Calculated properties

Task: estimate the r²SCAN result for a (112)-oriented surface of Hf2Ni2Si3 (Cmcm, No. 63) (no spin).
Answer: E_vac − E_F 4.31 eV